Simulation summary

strained cells' stresses (r2SCAN+rVV10) run on cinnabar-type HgSe (P3_121), temperature: 600, bands: hse06, carriers: electrons, doping: 19 finished: input longitudinal modulus for the AMSET calculation = 44 GPa
strained cells' stresses (r2SCAN+rVV10) run on hexagonal AlTe (P6_3/mmc), temperature: 600, bands: hse06, carriers: holes, doping: 19 finished: input longitudinal modulus for the AMSET calculation = 46 GPa
strained cells' stresses (r2SCAN) run on rhombohedral MgZnAsI (R-3m), temperature: 900, bands: hse06, carriers: electrons, doping: 19 finished: input longitudinal modulus for the AMSET calculation = 40 GPa
strained cells' stresses (r2SCAN+rVV10) run on hexagonal Sb2Te3 (P6_3mc), temperature: 600, bands: hse06, carriers: holes, doping: 19 finished: input longitudinal modulus for the AMSET calculation = 55 GPa
strained cells' stresses (r2SCAN) run on Ag2BeGeTe4 (I-4), temperature: 900, bands: hse06, carriers: holes, doping: 19 finished: input longitudinal modulus for the AMSET calculation = 74 GPa
strained cells' stresses (r2SCAN+rVV10) run on OsMo2Te4 (P-1), temperature: 600, bands: hse06, carriers: holes, doping: 19 finished: input longitudinal modulus for the AMSET calculation = 86 GPa
strained cells' stresses (r2SCAN) run on chalcopyrite MgSnSb2, temperature: 900, bands: hse06, carriers: holes, doping: 19 finished: input longitudinal modulus for the AMSET calculation = 65 GPa
strained cells' stresses (r2SCAN) run on tetragonal ordered ZnSn0.5Si0.5As2 (I-4) finished: input longitudinal modulus for the AMSET calculation = 123 GPa
strained cells' stresses (r2SCAN) run on tetragonal ZnSb2 (P4_12_12), temperature: 600, bands: hse06, carriers: electrons, doping: 19 finished: input longitudinal modulus for the AMSET calculation = 77 GPa
strained cells' stresses (r2SCAN) run on stannite Cu2CdSiTe4 (I-42m), temperature: 300, bands: hse06, carriers: holes, doping: 19 finished: input longitudinal modulus for the AMSET calculation = 85 GPa
strained cells' stresses (r2SCAN) run on monoclinic CuAu3Ga2Al2Te8 (P2) finished: input longitudinal modulus for the AMSET calculation = 84 GPa
strained cells' stresses (r2SCAN+rVV10) run on CdZnSb4 (F222), temperature: 600, bands: hse06, carriers: electrons, doping: 19 finished: input longitudinal modulus for the AMSET calculation = 65 GPa
strained cells' stresses (r2SCAN) run on rutile GeO2 (P42/mnm) finished: input longitudinal modulus for the AMSET calculation = 450 GPa
strained cells' stresses (r2SCAN) run on tetragonal Mg3Sb2 (I-42d), temperature: 900, bands: hse06, carriers: holes, doping: 19 finished: input longitudinal modulus for the AMSET calculation = 70 GPa
strained cells' stresses (r2SCAN) run on ε-In2S3 finished: input longitudinal modulus for the AMSET calculation = 120 GPa
strained cells' stresses (r2SCAN) run on orthorhombic CuAuWTe4 (Ama2) finished: input longitudinal modulus for the AMSET calculation = 36 GPa
strained cells' stresses (r2SCAN) run on rhombohedral NaTl6In7S14 (R-3), temperature: 600, bands: hse06, carriers: electrons, doping: 19 finished: input longitudinal modulus for the AMSET calculation = 88 GPa